Q: What does r2SCAN give for monoclinic ordered RuGe0.5Si0.5 [P21, no. 4] ((010) biaxial strain, ε = +1.2%)?
A: The E_strained − E_unstrained is 3.131 meV/atom and the average of the two in-plane principal stresses (tension taken as positive) is 3.150 GPa.

Task: estimate the r2SCAN result for monoclinic YCuSnS3 [P21/m, no. 11] ((001) biaxial strain, ε = +1.5%).
Answer: E_strained − E_unstrained 2.497 meV/atom and average of the two in-plane principal stresses (tension taken as positive) 1.178 GPa

Task: estimate the N12 result for Sc5Co4Pd [P4/mmm] (-3% biaxial strain in the (001) plane, other dimensions held) (remark: doubtful).
Answer: E_strained − E_unstrained 26.88 meV/atom

Task: estimate the r2SCAN+D3(BJ) result for TiSn3S8 [P3m1] (-1% uniaxial strain along [1-100]).
Answer: E_strained − E_unstrained 0.978 meV/atom and uniaxial tensile stress (negative in compression) -1.325 GPa